Calculated properties

crystal & case & theory & remark & result \\
\hline
Si$_2$H$_6$* → 2 SiH$_3$* on Si-precovered Ru(0001) (11.8 Si/nm²) & lateral cell area: 1.02 nm² & RPBE//rev-vdW-DF2 & not checked against measurements; the surface itself rearranges; the layer rearranges into a lower form than its reference; the layer has a lower arrangement that the search missed & surface reaction energy ΔE, each adsorbate in its own cell -1.58 eV \\
Mo(110) with 0.9 Br per nm² on its terrace & etch step *MoBr + *Br → MoBr2(g) (the Mo is an adatom, and takes Br from the terrace), 1.12 nm² cell & r2SCAN+rVV10 & not checked against measurements; the initial surface has a lower form & reaction energy to the adsorbed product in its lowest form found 0.03 eV \\